Compound  Case  Method  Bader atomic charge q(C) in the electronic ground state [e]  Atoms-in-molecules (AIM) charge on C with the core vacancy present and its charge counted [e]  max–min spread in initial-state C 1s chemical shifts among like atoms [eV]
gaseous dicobalt octacarbonyl (Co2(CO)8)  C atom (bonded to O and 2 Co; one of 8 alike), isolated gas-phase molecule  r2SCAN on r2SCAN+rVV10 geometries  0.87  0.24  0.22